Computed values

| crystal | space group | system | functional | remark | lowest optical phonon frequency at Γ (imaginary shown as negative) [cm⁻¹] |
|---|---|---|---|---|---|
| monoclinic CoSi$_{2}$N$_{2}$S$_{2}$ | C2/m, #12 | at a pressure of 2 GPa | r2SCAN+rVV10 | - | 104.6 |
| BaMg2Au | R3m | - | MACE-MPA-0 (machine-learned potential) | - | 50.67 |
| LaRu2Ga2 | I4/mmm | - | PET-OMAD-S (machine-learned potential) | doubtful: it relaxed to a cell whose proportions differ from the given one's by over 8% | 47.24 |
| AgGaSSe | I212121 | - | r²SCAN | - | 14.76 |
| monoclinic Mg$_{6}$IrRh$_{2}$Cu$_{3}$ | C2/m, #12 | at a pressure of 6 GPa | GGA-PBEsol | - | 58.64 |
| trigonal Ni$_{2}$Sn$_{3}$ | P$\bar{3}$m1, #164 | - | GGA-PBEsol | - | 72.89 |
| trigonal TaMo$_{3}$Se$_{7}$Te | P3m1, #156 | - | HSE06+D3(BJ) | - | 22.11 |
| orthorhombic CuGaSTe | I2$_{1}$2$_{1}$2$_{1}$, #24 | - | PET-MAD-S 1.6 (machine-learned potential) | - | 59.57 |